{"compound": "Co2NbMoS6", "space_group": "P1", "method": "r²SCAN+rVV10", "calculated band gap Eg [eV]": 0.00}
{"compound": "TlCd5O(OH)6F5", "space_group": "P1", "method": "GW (G₀W₀@HSE06)", "calculated band gap Eg [eV]": 4.06}
{"compound": "Mg3Al3N5", "space_group": "P2/m", "method": "HSE", "calculated band gap Eg [eV]": 3.38}
{"compound": "lanthanum(III) fluoride", "space_group": "Fm-3m", "method": "r²SCAN", "calculated band gap Eg [eV]": 5.89, "experimental value": "LaF3 (P-3c1): band gap 9.7 eV"}
{"compound": "NiCoMnMo4B7N7Se2S6Cl6", "space_group": "P-3", "method": "HSE", "calculated band gap Eg [eV]": 1.68}
{"compound": "YCr", "space_group": "Pm-3m", "method": "r²SCAN", "calculated band gap Eg [eV]": 0.00}
{"compound": "ZnSnO", "space_group": "R3m", "method": "r²SCAN+rVV10", "calculated band gap Eg [eV]": 0.00}
{"compound": "SrMgZr3CN4", "space_group": "R3m", "method": "HSE", "calculated band gap Eg [eV]": 0.09}
{"compound": "CuAu-type copper indium disulfide", "method": "r²SCAN", "calculated band gap Eg [eV]": 0.32, "experimental value": "CuInS2 (tetragonal, I-42d): band gap 1.5 eV (direct)"}
{"compound": "Ni13Pt2", "space_group": "P-1", "method": "r²SCAN", "calculated band gap Eg [eV]": 0.00}
{"compound": "Sn3S5", "space_group": "P6_3/mmc", "method": "r²SCAN+rVV10", "calculated band gap Eg [eV]": 0.00}
{"compound": "ScZrPS6", "space_group": "C2/c", "method": "HSE", "calculated band gap Eg [eV]": 2.31}
{"compound": "CeCoB4", "space_group": "Cmmm", "method": "HSE", "calculated band gap Eg [eV]": 0.00}
{"compound": "MgZnTc2O6", "space_group": "R3", "method": "HSE", "calculated band gap Eg [eV]": 2.76}
{"compound": "PtSb2S4", "space_group": "P4/ncc", "method": "HSE06+D3", "calculated band gap Eg [eV]": 1.15}
{"compound": "HfSi2N4", "space_group": "C2/c", "method": "r²SCAN", "calculated band gap Eg [eV]": 2.72}
{"compound": "Cd3CoFeCr7S16", "space_group": "P6_3mc", "method": "HSE", "calculated band gap Eg [eV]": 1.60}
{"compound": "Al2WN4", "space_group": "Fd-3m", "method": "r²SCAN", "calculated band gap Eg [eV]": 2.98}
{"compound": "TiRu2O7", "space_group": "P2_1/c", "method": "r²SCAN+rVV10", "calculated band gap Eg [eV]": 0.10}
{"compound": "Ge2SiO6", "space_group": "Pnnm", "method": "HSE", "calculated band gap Eg [eV]": 4.77}
{"compound": "Al(AsF6)F2", "space_group": "C2/m", "method": "HSE", "calculated band gap Eg [eV]": 7.46}
{"compound": "NbFe2C2", "space_group": "P-3m1", "method": "r²SCAN", "calculated band gap Eg [eV]": 0.00}
{"compound": "Th3AuAsSe", "space_group": "Imm2", "method": "HSE", "calculated band gap Eg [eV]": 0.00}
{"compound": "h-ditungsten trinitride", "method": "r²SCAN", "calculated band gap Eg [eV]": 0.00}
{"compound": "Fe4S3", "space_group": "Cmcm", "method": "r²SCAN+rVV10", "calculated band gap Eg [eV]": 0.00}
{"compound": "InVO4", "space_group": "Pnma", "method": "r²SCANh", "calculated band gap Eg [eV]": 4.25}
{"compound": "InZr2TiN5", "space_group": "Pmn2_1", "method": "r²SCAN", "calculated band gap Eg [eV]": 1.96}
{"compound": "Sr2Be3Sc2SiO10", "space_group": "R3m", "method": "DD-r²SCANH with spin-orbit coupling", "calculated band gap Eg [eV]": 7.07}
{"compound": "orthorhombic lanthanum rhodium oxide", "method": "r²SCAN+rVV10", "calculated band gap Eg [eV]": 0.86, "experimental value": "band gap 1.35 eV"}
{"compound": "Bi2Cu2O5", "space_group": "P4_2/m", "method": "r²SCAN+rVV10", "calculated band gap Eg [eV]": 0.92}
{"compound": "RaAt2", "space_group": "Fm-3m", "method": "HSE", "calculated band gap Eg [eV]": 3.37}
{"compound": "In2GeTe4", "space_group": "P-3m1", "method": "r²SCAN+rVV10", "calculated band gap Eg [eV]": 0.39}